TaAl$_3$ (tantalum trialuminide) [I4/mmm], D0₂₂, isotropic in-plane tension of (110), free to relax along the normal | DFT-r2SCAN | biaxial modulus (at small strain) 365 GPa